[PBEsol] Li2TlGaSe4 [#82]: formation energy = -0.74 eV per atom
[PBEsol] InGa3N4 [#160]: formation energy = -0.38 eV per atom